A neutral Nb-on-Ta antisite in Ta2NbSb [P42/mmc] (32-atom cell, from the pure elements) was studied in GGA-PBEsol, where its formation enthalpy equals -0.26 eV. Within optB88-vdW, a neutral Al vacancy (12-fold site) in CoAl3 [Cmcm] (24-atom cell, Co-rich) (remark: doubtful: it includes the strain energy of another functional's geometry) is found to have a formation enthalpy of 0.95 eV. A neutral Nb monovacancy (V_Nb) (next to 6 N) in monoclinic Ta2Nb4CN5 [C2/m, No. 12] (36-atom cell, from the pure elements) was studied in HSE (remark: doubtful: it includes the strain energy of another functional's geometry), where its formation enthalpy equals 2.58 eV. A neutral Hf monovacancy (V_Hf) in trigonal Hf3Zr3NiBi2 [P31m, No. 157] (27-atom cell, from the pure elements) was studied in GGA-PBEsol, where its formation enthalpy equals 2.87 eV. Within r²SCAN, a neutral La interstitial in La3IrPd2Sn3 [P-62m] (27-atom cell, from the pure elements) (remark: doubtful: the cell's symmetry or starting geometry may have kept it from a lower structure) is found to have a formation enthalpy of 5.12 eV. A neutral As-on-Ga antisite (As_Ga) (next to 1 As and 3 Sb) in monoclinic In3Ga3AsSb5 [Cm, No. 8] (36-atom cell, from the pure elements) was studied in PET-OMat-S (machine-learned potential), where its formation enthalpy equals 1.14 eV. Within r²SCAN, a neutral Al monovacancy (V_Al) (site 2 of 5) in rhombohedral Ni2CuAl5 [R3m, No. 160] (32-atom cell, from the pure elements) is found to have a formation enthalpy of 0.88 eV. A neutral S vacancy (site 8 of 9) in Hf4ZrS9Te [P3m1] (45-atom cell, from the pure elements) was studied in r2SCAN+D3(BJ), where its formation enthalpy equals 4.01 eV. Within LAK, a neutral Se-on-Pt antisite (Se_Pt) in trigonal TaPtSe2Te2 [P-3m1, No. 164] (24-atom cell, from the pure elements) (remark: doubtful: it includes the strain energy of another functional's geometry) is found to have a formation enthalpy of 2.65 eV. A neutral S-on-Se antisite (S_Se) (site 2 of 9) in rhombohedral Ta4MoSSe9 [R3m, No. 160] (45-atom cell, from the pure elements) was studied in r2SCAN+D3(BJ), where its formation enthalpy equals -0.55 eV. A neutral N monovacancy (V_N) in triclinic MnHgC4N4S4 [P1, No. 1] (28-atom cell, from the pure elements) was studied in GGA-PBEsol (remark: doubtful: it relaxed to a cell whose proportions differ from the given one's by over 8%), where its formation enthalpy equals 1.94 eV. Within r²SCAN, a neutral Hf monovacancy (V_Hf) (3-fold site) in rhombohedral Hf4C3S [R-3m, No. 166] (32-atom cell, from the pure elements) is found to have a formation enthalpy of 2.90 eV. Within HSE, a neutral Se monovacancy (V_Se) in orthorhombic ZrSnS3Se [Imm2, No. 44] (24-atom cell, from the pure elements) (remark: doubtful: it includes the strain energy of another functional's geometry) is found to have a formation enthalpy of 2.01 eV. Within GGA-PBEsol, a neutral P-on-As antisite (P_As) (site 2 of 2) in orthorhombic Ga3PAs2 [C222_1, No. 20] (24-atom cell, from the pure elements) is found to have a formation enthalpy of -0.14 eV. A neutral Ag-on-Cu antisite (site 1 of 6) in Ag5Cu6Al [Cm] (36-atom cell, from the pure elements) was studied in PET-OMat-S (machine-learned potential), where its formation enthalpy equals 0.31 eV. A neutral O interstitial in Ti2InS [R3m] (28-atom cell, from the pure elements) was studied in r2SCAN+D3(BJ)-ATM, where its formation enthalpy equals -3.20 eV. Within BLYP, a neutral Te monovacancy (V_Te) (next to 2 Sn and 3 Y) in monoclinic YAgSnTe3 [P2_1/m, No. 11] (24-atom cell, from the pure elements) (remark: doubtful: it includes the strain energy of another functional's geometry) is found to have a formation enthalpy of 2.33 eV. Within rVV10, a neutral Se monovacancy (V_Se) (site 4 of 5) in triclinic Zr2TaSe5Te [P1, No. 1] (36-atom cell, from the pure elements) is found to have a formation enthalpy of 2.61 eV. Within r²SCAN, a neutral Sc monovacancy (V_Sc) in orthorhombic ScGe3 [Cmcm, No. 63] (32-atom cell, Ge-rich) is found to have a formation enthalpy of 2.11 eV. A neutral Mg interstitial in MgYZn4 [P6/mmm] (36-atom cell, from the pure elements) was studied in SCAN (remark: doubtful: it includes the strain energy of another functional's geometry), where its formation enthalpy equals 1.01 eV. A neutral W monovacancy (v_W) in cubic V2WFe [Fm-3m, No. 225] (32-atom cell, from the pure elements) was studied in MACE-MPA-0 (machine-learned potential), where its formation enthalpy equals 1.89 eV. Within r²SCAN, a neutral S monovacancy (V_S) (site 2 of 2) in rhombohedral KCrS2 [R3m, No. 160] (28-atom cell, from the pure elements) is found to have a formation enthalpy of 3.64 eV. Within LDA, a neutral Ag monovacancy (V_Ag) in monoclinic CsAgAu2Se2 [C2/m, No. 12] (36-atom cell, from the pure elements) (remark: doubtful: it includes the strain energy of another functional's geometry) is found to have a formation enthalpy of 1.15 eV. Within LDA, a neutral Te vacancy in CsBiSTe [R3m] (28-atom cell, from the pure elements) (remark: doubtful: it includes the strain energy of another functional's geometry) is found to have a formation enthalpy of 1.88 eV.